[hybrid DFT (HSE06)] HfZrO4 [Pc], Y on Hf's site, polar orthorhombic phase, Hf and Zr in alternate (001) planes, charge 0, spin 1/2, about C1 symmetry, nucleus: Zr with 7 O at 2.03 to 2.29 Å, 2.29 Å from the atom with the most spin (remark: a lower, rearranged state exists; the defect's images may have set the spin's place; the isotropic part is numerically unsure by about 3 MHz; the isotropic part lacks core polarization): isotropic component of the ⁹¹Zr hyperfine tensor = 4.71 MHz
[PBEsol on HSE06 geometries] monoclinic ZrO2, point defect Ru_{Zr}, charge -1, spin 1/2, about C1 symmetry, nucleus: Zr with 7 O at 2.05 to 2.29 Å, 3.33 Å from the atom with the most spin (remark: hardly checked against measurements for such a metal; the isotropic part is numerically unsure by about 3 MHz; the isotropic part lacks core polarization): isotropic component of the ⁹¹Zr hyperfine tensor = -10.9 MHz